Calculated properties

K₂TaBiO₆ in Fm3̄m was studied in SevenNet-l3i5+D3(BJ) (machine-learned potential) (remark: without LO-TO splitting), where its highest phonon wavenumber at q = 0 (without LO–TO splitting) equals 837 cm⁻¹.

Within DFT (r2SCAN), ZrMo5 in Cmmm is found to have a density ρ of 9.603 g/cm^3, a mean nearest-neighbour distance of 2.744 angstrom, a unit-cell parameter a of 4.515 angstrom, a b-axis lattice constant of 9.678 angstrom, a c of 4.519 angstrom and a mean bond length between the Zr site and its 8 nearest neighbours of 2.805 angstrom.

Within DFT (PBEsol), V2Pt in Fmmm (on the lattice of V2Ni) is found to have a lowest zone-center optical phonon frequency (negative if imaginary) of 101.6 cm⁻¹.

Ca₃AlO in Pm3̄m (uniaxial strain ∥ [110]: +1%, transverse dimensions constant) was studied in MACE-MPA-0 (machine-learned potential), where its E_strain equals 0.719 meV per atom and its longitudinal stress in uniaxial tension (+) or compression (−) equals 0.999 GPa.

BaTa2As2O11 in R-3m (-2.4% biaxial strain in the (11-20) plane) was studied in GW (G0W0@HSE06), where its calculated band gap equals 5.24 eV.

La2Cu2GeSn in P-6m2 was studied in DFT (r2SCAN), where its shear modulus (VRH average) equals 43.00 GPa, its isotropic Young's modulus in the Voigt–Reuss–Hill (VRH) scheme equals 108.6 GPa, its C11 equals 151.1 GPa, its C12 equals 52.66 GPa, its C13 equals 50.81 GPa and its C33 equals 94.21 GPa.

CuBiHfS₄ in Imma was studied in PET-OMat-S (machine-learned potential) (remark: without LO-TO splitting), where its highest phonon wavenumber at q = 0 (without LO–TO splitting) equals 329 cm⁻¹.

Within r²SCAN+rVV10, NaBaAgSnSe₄ in I4̄ is found to have a formation enthalpy of -1.09 eV atom⁻¹.

Within DFT (PBEsol), RhNiAl₂ in Pmma is found to have a lowest zone-center optical phonon frequency (negative if imaginary) of 79.64 cm⁻¹, an electron-phonon coupling constant λ of 0.285 and an electron mean free path λ (300 K) of 18.35 nm.

Within DFT (PBEsol), RbZnAlBr₆ in P312 is found to have a formation enthalpy of -1.30 eV atom⁻¹.

CaTaO3 in P4/mbm was studied in HISS+SOC, where its electronic DOS in a window of about ±0.4 eV centered on the Fermi energy equals 0.208 states/eV per atom.

Within DFT (r2SCAN), Sc₂HfIr₂ in P3̄m1 is found to have an atomic volume of 19.7 Å3/atom.

Within rSCAN, Na₂PbHgCl₆ in R3 (-0.75% uniaxial deformation along [11̄00]) is found to have a calculated band gap of 2.70 eV.

Within hybrid DFT (HSE06), Cd2Mg3S3Se2 in R3m (remark: without LO-TO splitting) is found to have a highest phonon wavenumber at q = 0 (without LO–TO splitting) of 371 cm⁻¹.

Within GFN1-xTB (tight binding), PbSi₃CGe₃ in Pmm2 (remark: without LO-TO splitting) is found to have a highest phonon wavenumber at q = 0 (without LO–TO splitting) of 732 cm⁻¹.

Mo2IrRh in P4/mmm (+2.4% biaxial strain in the (001) plane) was studied in DFT (r2SCAN), where its atomic volume equals 15.1 Å3/atom.